First-principles data

r2SCAN meta-GGA predicts that ZnHfO3 (R-3) (remark: doubtful) has a hole mass (harmonic mean over directions) of 1.621 m_e.
r2SCAN meta-GGA gives Be2Zn3Te5 (R3m) a hole mass (harmonic mean over directions) of 0.288 m_e.
r2SCAN meta-GGA predicts that Na4CuI5 (R-3m) has a hole mass (harmonic mean over directions) of 1.615 m_e.
DFT (PBEsol) gives orthorhombic MgSiN2 (-0.8% uniaxial strain parallel to [001]) a hole mass (harmonic mean over directions) of 1.387 m_e, an energy relative to the unstrained cell of 0.612 meV/atom and a uniaxial stress, positive in tension of -2.164 GPa.
DFT (PBEsol) predicts that ScTaO4 (P21) (strained +3% in shear between [100] and [010]) (remark: doubtful) has a hole mass (harmonic mean over directions) of 3.402 m_e.
r2SCAN meta-GGA predicts that HgCdSSe (Cm) has a hole mass (harmonic mean over directions) of 0.133 m_e.
r2SCAN+rVV10 gives alpha-BiFeO3 (remark: doubtful) a hole mass (harmonic mean over directions) of 1.412 m_e.
MS2 predicts that H8N2ClF (F-43m) has a hole mass (harmonic mean over directions) of 2.066 m_e.